Simulation summary

Within HSE06 ΔSCF on r²SCAN+rVV10 geometries, an N atom (in H2HfI2N; bonded to 2 H and Hf; accepting an H bond from O) of the adsorbed product of the step O-HfI3* + NH3 → O-HfI2(NH2)* + HI (earlier: HfI4 binds at O-H and loses I as HI) on α-cristobalite SiO₂ (101) with silanol number α_OH = 4.9 nm⁻² (single silanols) (adsorbate coverage of 0.61 per nm²) (remark: not checked against measurements; the product may have lower forms) is found to have a N 1s BE shift from N with 3 bonded H neighbors in NH₃ vapor of -1.63 eV.